Computed values

With DFT-r2SCAN, we obtain for γ-Si3N4 [Fd-3m] (remark: doubtful: it includes the strain energy of another functional's geometry) a structural energy difference relative to the I-43d form of 68.03 meV atom⁻¹.